1. IrAsTe4 (P2/m): r²SCAN+rVV10 main component Vzz of the EFG tensor at Ir 5.13 ×10²¹ V/m², quadrupole asymmetry parameter for iridium 0.91, magnitude of the Ir quadrupole coupling constant 101 MHz, highest Ir NQR frequency 57.2 MHz
2. Zn2IrSr2 (C2/m): r²SCAN main component Vzz of the EFG tensor at Ir 13.2 ×10²¹ V/m², quadrupole asymmetry parameter for iridium 0.65, magnitude of the Ir quadrupole coupling constant 260 MHz, highest Ir NQR frequency 139 MHz